Computed values

Compound  Space group  Case  Functional  Surface formation energy [J m⁻²]
SrPd₂Bi₂(112̄)  P2₁/m  -  r2SCAN+rVV10  0.84
Ba₆In₇O₁₆(110)  I4̄3d  -  r²SCAN  0.67
Th₂HgPb₅(041)  Pbam  -  r²SCAN  0.57
ZrTi3As2  I4mm  (110) surface  r²SCAN  1.75